DFT results

B20 CoGe, (111) in-plane biaxial strain of -0.75%; optPBE-vdW; elastic strain energy: 1.274 meV/atom; mean in-plane normal stress in the tension-positive convention: -2.106 GPa